First-principles data

Q: What does DFT (PBEsol) give for Sn substituting for As (site 2 of 2) in Ga6PAs5 (space group P31m) (1 in 15) (remark: doubtful)?
A: The substitution energy is 1.5 eV.

Task: estimate the r2SCAN meta-GGA result for Ag_Pt in Fe₆CoPt (space group Pmmm, #47) (1 in 4).
Answer: substitution energy 2.0 eV